DFT results

formula, symmetry, method, result
ScRh3Ir2, P-3m1, r2SCAN meta-GGA, solar absorptance of a flat surface 26 %; quasi-static Q_LSPR (−ε1/ε2) at 633 nm 0.70; reflectance (633 nm) 74 %; luminous transmittance in daylight (10 nm film) 14 %; polarization contrast in reflectance at 633 nm 5 points; imaginary part of the interband dielectric function averaged over 800–2500 nm 83.1
orthorhombic Ca2 Li1 N2 Ni1, "Pmmm, No. 47", r2SCAN meta-GGA, theoretical density 3.18 g cm⁻³; E_compound − E_competing phases -6 meV/atom; atomisation energy per atom 4.10 eV per atom; total DOS at the Fermi energy 0.20 per eV per atom
orthorhombic As1 O6 Sc1 Sr2, "Cmc2_1, No. 36", "r2SCAN, of the electrons alone, at long wavelengths", index of refraction (n) 1.785; linear birefringence 0.105
tetragonal P5 Re1 Ta4, "I4/m, No. 87", r2SCAN meta-GGA, solar absorptance of a flat surface 34 %; quasi-static Q_LSPR (−ε1/ε2) at 532 nm 0.34; reflectance (532 nm) 60 %; luminous transmittance in daylight (10 nm film) 19 %